We ran r2SCAN on L12 Pt3Ag in Pm-3m (at 600 K) and found that its median mean free path of heat-carrying phonons is 5.5 nm, its κ-weighted median phonon speed is 1.7 km/s and its median τph (heat carriers) is 2.9 ps.
When orthorhombic K2MnTe2 in Ibam (for T = 300 K) is calculated with r2SCAN+rVV10, the median mean free path of heat-carrying phonons is 22 nm, the κ-weighted median phonon speed is 1.4 km/s and the median τph (heat carriers) is 12 ps.
We ran r2SCAN+rVV10 on monoclinic BaAgBiS3 in P21/m (for T = 300 K) and found that its median mean free path of heat-carrying phonons is 27 nm, its κ-weighted median phonon speed is 1.8 km/s and its median τph (heat carriers) is 11 ps.
We ran r2SCAN on hexagonal La3CdAlS7 in P63 (for T = 300 K) and found that its median mean free path of heat-carrying phonons is 51 nm, its κ-weighted median phonon speed is 2.4 km/s and its median τph (heat carriers) is 15 ps.
We ran r2SCAN+rVV10 on tetragonal LaPS4 in I41/acd (for T = 600 K) and found that its median mean free path of heat-carrying phonons is 38 nm, its κ-weighted median phonon speed is 2.2 km/s and its median τph (heat carriers) is 16 ps.
When trigonal Fe2Co3Ge in P-3m1 (for T = 600 K) is calculated with r2SCAN, the median mean free path of heat-carrying phonons is 11 nm, the κ-weighted median phonon speed is 2.7 km/s and the median τph (heat carriers) is 4.6 ps.
We ran r2SCAN on BaH2SiP4O14 in P-1 (at 300 K) and found that its median mean free path of heat-carrying phonons is 6.3 nm, its κ-weighted median phonon speed is 2.4 km/s and its median τph (heat carriers) is 3.0 ps.
When trigonal SrMg5P4 in P-3m1 (for T = 300 K) is calculated with r2SCAN, the median mean free path of heat-carrying phonons is 12 nm, the κ-weighted median phonon speed is 3.5 km/s and the median τph (heat carriers) is 3.3 ps.